First-principles data

Compound, Symmetry, System, Functional, Remark, Result
fluorite-type PtSn2 (110) surface, -, 9.1 Å film, HSE06 hybrid DFT, -, calculated band gap 0.00 eV
Mg3S2Se, "Cc, no. 9", -, HSE06 hybrid DFT, -, calculated widest gap near the Fermi level 4.068 eV; calculated gap between filled and empty levels 4.068 eV
Cd4Hg2S5Te, "C222, no. 21", "neutral fluorine interstitial, 24-atom cell", r2SCAN meta-GGA, -, largest shift of a host atom 0.182 Å
Bi3O2S4Sb, "Cm, no. 8", -, evGW0@PBEsol, -, median energy of the optical transitions 4.317 eV
BiInPd4Sb2, "Imm2, no. 44", -, vdW-DF-cx, doubtful: it includes the strain energy of another functional's geometry, energy of mixing from InPd4Sb3 and InPd4Bi3 in the Imm2 structure 4.208 meV/atom
Cr2W (10-10) surface, "P6_3/mmc, no. 194", 12.4 Å film, DFT (PBEsol), -, surface energy 3.51 J/m2
BiCsSSe, "R3m, no. 160", -, HSE06 hybrid DFT, -, shear modulus (Hill average) 20.60 GPa; Young's modulus (Hill average) 52.04 GPa; elastic constant C11 65.62 GPa; elastic constant C12 18.68 GPa; elastic constant C13 23.55 GPa; elastic constant C33 67.08 GPa
GeIrPt, "F-43m, no. 216", "neutral antisite germanium on the platinum sublattice, 24-atom cell, from the pure elements", r2SCAN+SOC, doubtful, formation energy 1.75 eV
CrSe4Te2W2, "P3m1, no. 156", "arsenic-on-selenium substitution (site 1 of 4), 1 in 16", SCAN, "doubtful: the moment doesn't fit the electron count, so bands are partly filled on this k-mesh", calculated gap between filled and empty levels 0.000 eV
P2PdS6, "C2, no. 5", -, rVV10, -, calculated smallest direct gap 0.734 eV
NiO3Sn (10-11) surface, "R-3, no. 148", 8.6 Å film, r2SCAN meta-GGA, -, ionization potential 6.51 eV
CoFeTiV, "F-43m, no. 216", "scandium-on-titanium substitution, 1 in 8", r2SCAN+rVV10, doubtful, substitution energy 0.60 eV